Simulation summary

## IST [Immm]
r2SCAN+rVV10 results
L*: 80
CIELAB a* (+ red, − green): -4
b* value: -5
chroma C*: 6

## PtSeCl [P42/mmc]
DFT (r2SCAN) results
L*: 76
CIELAB a* (+ red, − green): -2
b* value: 4
chroma C*: 4

## Ca2CuZn3Al4 [P-4m2]
DFT (r2SCAN) results
L*: 78
CIELAB a* (+ red, − green): -2
b* value: -2
chroma C*: 3

## W8Ru [I4/mmm]
DFT (r2SCAN) results
L*: 78
CIELAB a* (+ red, − green): 1
b* value: -2
chroma C*: 3

## BiAlS2 [P3m1]
r2SCAN+rVV10 results
L*: 68
CIELAB a* (+ red, − green): -9
b* value: -2
chroma C*: 9

## Ca2ZnSi [P21/m]
DFT (r2SCAN) results
L*: 79
CIELAB a* (+ red, − green): -2
b* value: 9
chroma C*: 9

## Pt9CuIn2 [P4/mmm]
DFT (r2SCAN) results
L*: 85
CIELAB a* (+ red, − green): -2
b* value: 6
chroma C*: 6

## ZrTa3Ni2 [Fmm2]
DFT (r2SCAN) results
L*: 82
CIELAB a* (+ red, − green): 0.00
b* value: 7
chroma C*: 7

## NiAu2Zn [Fm-3m]
DFT (r2SCAN) results
L*: 81
CIELAB a* (+ red, − green): 1
b* value: 4
chroma C*: 4

## Ca2Zn5Si3 [P4mm]
DFT (r2SCAN) results
L*: 74
CIELAB a* (+ red, − green): 2
b* value: -7
chroma C*: 7

## Ca2Au7Sn [P-4m2]
DFT (r2SCAN) results
L*: 81
CIELAB a* (+ red, − green): 1
b* value: 15
chroma C*: 15

## TiNbRu2 [Fm-3m]
DFT (r2SCAN) results
L*: 80
CIELAB a* (+ red, − green): 0.00
b* value: -5
chroma C*: 5

## Ca2PdCu4Ga3 [P-4m2]
DFT (r2SCAN) results
L*: 86
CIELAB a* (+ red, − green): 2
b* value: 8
chroma C*: 8

## BaSrPdCu [R3m]
r2SCAN+rVV10 results
L*: 71
CIELAB a* (+ red, − green): 2
b* value: 4
chroma C*: 5

## Hf2TaCo2 [Immm]
DFT (r2SCAN) results
L*: 82
CIELAB a* (+ red, − green): -2
b* value: 3
chroma C*: 4

## Ca2MgSbN [P4/mmm]
DFT (r2SCAN) results
L*: 62
CIELAB a* (+ red, − green): 0.00
b* value: -6
chroma C*: 6

## Sr2Ag2Zn15 [R-3m]
DFT (r2SCAN) results
L*: 87
CIELAB a* (+ red, − green): -1
b* value: 0.00
chroma C*: 1

## Nd2BiN [P4/nmm]
r2SCAN+rVV10 results
L*: 68
CIELAB a* (+ red, − green): -1
b* value: -1
chroma C*: 2

## Ba2AgAuP2 [P-6m2]
r2SCAN+rVV10 results
L*: 72
CIELAB a* (+ red, − green): -7
b* value: 5
chroma C*: 9

## Pd5Zn3 [Cmmm]
DFT (r2SCAN) results
L*: 82
CIELAB a* (+ red, − green): 1
b* value: 5
chroma C*: 5

## Ca3Al4Si2 [C2/m]
DFT (r2SCAN) results
L*: 73
CIELAB a* (+ red, − green): 0.00
b* value: 2
chroma C*: 2

## La2Mg3Co2Al [Cm]
DFT (r2SCAN) results
L*: 77
CIELAB a* (+ red, − green): 0.00
b* value: -1
chroma C*: 1

## Sc3OsO [Cmcm]
DFT (r2SCAN) results
L*: 73
CIELAB a* (+ red, − green): 0.00
b* value: -3
chroma C*: 3

## BaSr3Zn8 [P3m1]
DFT (r2SCAN) results
L*: 83
CIELAB a* (+ red, − green): 0.00
b* value: 4
chroma C*: 4